crystal	case	theory	remark	result
LaYbO₃ perovskite	stress-free Pnma structure, pseudocubic axes a ≤ b ≤ c, single domain, 0 K, constant strain	r2SCAN+rVV10 with PBEsol's Born charges and ε∞	not checked against measurements	dielectric constant along c between fields of ±1 MV/cm 34.5; c-axis induced polarization at E = 1 MV/cm 2.96 μC cm⁻²; ESD at 1 MV/cm along c 1.47 J/cm³
8-formula-unit anatase TiO₂ cell containing 2 Al_Ti and 1 oxygen vacancy (V_O)	lowest arrangement found, (101) film at -2% biaxial strain, space group P-1, the ideal anatase cell's axes, single domain at 0 K and fixed strain	DFT (PBEsol)	the same calculation in r2SCAN+rVV10 missed its lab check; the anatase cell is partly reconstructed; functionals give different space groups; for one orientation of the dopants	through-thickness large-signal dielectric constant κ for a ±1 MV/cm field swing 17.1; out-of-plane induced polarization at 1 MV/cm 1.43 μC cm⁻²; energy stored per unit volume at a through-thickness field of 1 MV/cm 0.72 J/cm³